With r2SCAN + T-matrix and Boltzmann transport, we obtain for Sb substituting for Ga (Sb_Ga) in IGZO [R3m, no. 160] (ordered host, 1×10²⁰ defects per cm³ in charge state 0) (remark: this method missed its lab check; the real, disordered material conducts heat much less well; rough, as an atom is too loosely held to be harmonic) an average inverse phonon lifetime due to defects at 0.5 THz of 0.68 ns⁻¹, an average inverse phonon lifetime due to defects at 1 THz of 250 ns⁻¹ and an average inverse phonon lifetime due to defects at 1.5 THz of 19 ns⁻¹.